First-principles data

## amorphous HfO2 with 6.7 OH per 100 Å² of surface, reaction Ge2H6 → GeH2(GeH3)* + H*, at a gas pressure of 10 Pa, in a 1.19 nm² simulation cell
transition-state theory on rev-vdW-DF2//r2SCAN+rVV10 results
remark: this method missed its lab check on sticking probabilities; one patch of a glass that a learned potential made; other bonds change too; with estimated vibrations
log10 of the rate constant from the adsorbed state in s⁻¹ at 250 °C: -1.9

## bare W(110), reaction [C6H5O]* + MoCl5 → Cl* + [C6H5O]MoCl4* at a full inhibitor layer of phenol (bound by phenol → C6H5O* + ½ H2; 2.7 per nm²), 1.48 nm² cell
r2SCAN+rVV10 results
Bader net atomic charge of the reacting W at the saddle point: 0.08 e
Bader net atomic charge of the reacting O at the saddle point: -1.21 e
Bader net atomic charge of the reacting Mo at the saddle point: 1.68 e
Bader net atomic charge of the reacting Cl at the saddle point: -0.65 e